Calculated properties

1. otherwise H-covered Si(001)-2×1, band of the Si-Cl stretch of Cl bonded to Si (mixed with the motion of the slab's own bonds; one mode per cell) at the reacting site before the step Cl* + H* → HCl(g) (with both atoms from the first of two neighbouring top atoms that aren't dimerised (SiH-Cl and SiH-H); each site atom also has an outer H), 2.4 nm² cell: r2SCAN+rVV10 harm. freq. 533 1/cm, harmonic wavenumber after deuteration (H → D) 525 1/cm
2. low quartz (SiO₂), C_Si–Zr_Si pair, charge 0, C1 symmetry, local vibrational mode: the highest of 5, in a phonon gap: RPBE at r2SCAN's lattice (remark: its lab check passed, but had no case like this; the structure may be metastable in r2SCAN) harm. freq. 987 1/cm